{"compound": "cesium tantalum niobium sulfide (Cs₆TaNbS₈)", "space_group": "No. 215", "method": "HSE", "threshold energy for strong absorption (10 per micrometer) [eV]": 3.763, "reflectance R at λ = 589 nm [%]": 11.84, "n at 589 nm": 2.049, "k at 589 nm": 0.000, "n at 193 nm": 2.341, "k at 193 nm": 0.869}
{"compound": "double perovskite Sr2AlTaO6", "space_group": "Fm-3m", "system": "-1% uniaxial strain along [110]", "method": "HSE", "threshold energy for strong absorption (10 per micrometer) [eV]": 5.511, "reflectance R at λ = 589 nm [%]": 11.62, "n at 589 nm": 2.035, "k at 589 nm": 0.000, "n at 193 nm": 2.433, "k at 193 nm": 1.631}
{"compound": "SO₃", "space_group": "No. 14", "method": "HSE06+D3(BJ)", "threshold energy for strong absorption (10 per micrometer) [eV]": 8.485, "reflectance R at λ = 589 nm [%]": 5.786, "n at 589 nm": 1.633, "k at 589 nm": 0.000, "n at 193 nm": 1.801, "k at 193 nm": 0.000}
{"compound": "SiC2N4", "space_group": "Pn-3m", "system": "+1.2% biaxial strain in the (111) plane", "method": "GGA-PBEsol", "threshold energy for strong absorption (10 per micrometer) [eV]": 4.324, "reflectance R at λ = 589 nm [%]": 8.071, "n at 589 nm": 1.794, "k at 589 nm": 0.000, "n at 193 nm": 1.168, "k at 193 nm": 1.177}
{"compound": "silver aluminum selenide (AgAlSe₂)", "space_group": "No. 115", "system": "-3% (001) biaxial strain", "method": "HSE", "threshold energy for strong absorption (10 per micrometer) [eV]": 3.553, "reflectance R at λ = 589 nm [%]": 19.50, "n at 589 nm": 2.580, "k at 589 nm": 0.063, "n at 193 nm": 2.369, "k at 193 nm": 1.553, "experimental value": "unstrained AgAlSe2 (chalcopyrite, I-42d): refractive index = 2.47"}
{"compound": "monoclinic Ba₂BiTaO₆", "system": "+1.5% strain along the [001] axis, no transverse cell relaxation", "method": "CAM-B3LYP", "threshold energy for strong absorption (10 per micrometer) [eV]": 6.796, "reflectance R at λ = 589 nm [%]": 10.78, "n at 589 nm": 1.978, "k at 589 nm": 0.000, "n at 193 nm": 2.429, "k at 193 nm": 0.011}
{"compound": "2H-CuAlO₂", "space_group": "No. 194", "method": "M06-2X", "threshold energy for strong absorption (10 per micrometer) [eV]": 7.519, "reflectance R at λ = 589 nm [%]": 8.852, "n at 589 nm": 1.847, "k at 589 nm": 0.000, "n at 193 nm": 2.210, "k at 193 nm": 0.000}
{"compound": "4H-SnS2", "space_group": "P63mc", "system": "+2% uniaxial strain along [11-20], other dimensions held", "method": "rev-vdW-DF2", "threshold energy for strong absorption (10 per micrometer) [eV]": 2.004, "reflectance R at λ = 589 nm [%]": 32.58, "n at 589 nm": 3.563, "k at 589 nm": 0.565, "n at 193 nm": 1.765, "k at 193 nm": 2.715, "experimental value": "unstrained SnS2 (P-3m1): refractive index = 2.85 (in the basal plane)"}